According to DFT-HSE06, Mg<sub>4</sub>HgTe<sub>5</sub> in R3m has a calculated smallest direct gap of 1.539 eV and a hole mass (harmonic mean over directions) of 0.290 m_e.

At the evGW@r²SCAN level, Rb<sub>3</sub>Al<sub>2</sub>GaBi<sub>3</sub>H<sub>3</sub> in R3 (+3% uniaxial strain along [1-100]) shows a calculated smallest direct gap of 0.853 eV.

At the HISS level, Na2ScGaS4 in I-4 shows a calculated smallest direct gap of 4.499 eV.

At the DD-RSH-CAM level, Zn3AsBr3 in Pm shows a calculated smallest direct gap of 2.925 eV.

According to DFT-r2SCAN, Fe2Al3Ga in C2 (+0.5% biaxial strain in the (001) plane) has a calculated smallest direct gap of 0.697 eV.

At the HSEsol level, Ba4As2HBr in R-3m shows a calculated smallest direct gap of 1.870 eV.

According to PBE0, In<sub>4</sub>AlGaP<sub>2</sub>As<sub>4</sub> in Cm (+0.75% biaxial strain in the (001) plane) (remark: doubtful: the k-mesh, or the interpolation on it, may be too coarse) has a calculated smallest direct gap of 1.423 eV.

According to DFT-HSE06, CdZnTe<sub>2</sub> in P3m1 has a calculated smallest direct gap of 1.635 eV.